When C_O in α-quartz O₂Si [#154] (charge -1, spin 1/2, about C1 symmetry, nucleus: O with 2 Si at 1.60 to 1.62 Å, 3.49 Å from the atom with the most spin) is calculated with r2SCAN on HSE06 geometries, the quadrupole coupling eQVzz/h of ¹⁷O is -5.33 MHz and the net spin on the atom (in its Voronoi cell) is 0.010 electrons.

We ran r2SCAN on HSE06 geometries on Cu_Al in α-Al₂O₃ (charge +1, spin 1/2, about C1 symmetry, nucleus: O with 3 Al at 1.87 to 1.99 Å and 1 Cu at 1.96 Å, 1.96 Å from the atom with the most spin) and found that its quadrupole coupling eQVzz/h of ¹⁷O is -4.65 MHz and its net spin on the atom (in its Voronoi cell) is 0.116 electrons.

We ran PBEsol on HSE06 geometries on Oᵢ in HfO₄Zr [#7] (polar orthorhombic phase, Hf and Zr in alternate (001) planes, charge +1, spin 1/2, about C1 symmetry, nucleus: O with 1 O at 1.31 Å, 1 Hf at 2.14 Å and 1 Zr at 2.21 Å, part of the defect and with the most spin) (remark: this charge is never the stable one; the sign means little, as η is near 1) and found that its quadrupole coupling eQVzz/h of ¹⁷O is -12.9 MHz.

We ran r2SCAN on HSE06 geometries on Va_Zn–Al_Zn in GaInO₄Zn [#10] (Ga and Zn ordered in rows, charge 0, spin 1/2, about C1 symmetry, nucleus: O with 1 Ga at 1.90 Å and 1 Zn at 2.00 Å, with the most spin) (remark: this charge is never the stable one) and found that its quadrupole coupling eQVzz/h of ¹⁷O is -11.2 MHz and its net spin on the atom (in its Voronoi cell) is 0.732 electrons.